According to PBEsol, a Ge_Al center (site 2 of 3) in ordered Ga0.625Al0.375Sb (Cm) (1 in 6) (remark: doubtful) has a substitution energy E_sub of 0.86 eV.
According to LDA, a Te_Se center (next to 3 Pt) in PtHfS2Se2 (P3m1) (1 in 8) (remark: doubtful: it includes the strain energy of another functional's geometry) has a substitution energy E_sub of 0.39 eV.
According to optB88-vdW, a Sn_Y center in YB6 (yttrium hexaboride) (Pm-3m) (1 in 8) (remark: doubtful: it includes the strain energy of another functional's geometry) has a substitution energy E_sub of 4.69 eV.
According to SOGGA, a Sn_Cu center (site 2 of 2) in enargite Cu3AsS4 (1 in 12) (remark: doubtful: it includes the strain energy of another functional's geometry) has a substitution energy E_sub of 0.92 eV.
According to r²SCAN+rVV10, Co substituting for Ru in RuAgO4 (C2/c) (1 in 4) has a substitution energy E_sub of 2.02 eV.
At the MACE-MPA-0 (machine-learned potential) level, a Be_Cu center in Cu3Au-type Cu3Pt (1 in 24) shows a substitution energy E_sub of -0.58 eV.
At the PET-OMat-S (machine-learned potential) level, an Ag_Mo center in intermetallic TiTa2Mo6 (P-31m) (1 in 18) shows a substitution energy E_sub of 2.15 eV.
According to r²SCAN+D3(BJ), a Bi_Ga center in GaTa2C MAX phase (P6_3/mmc) (1 in 8) has a substitution energy E_sub of 2.26 eV.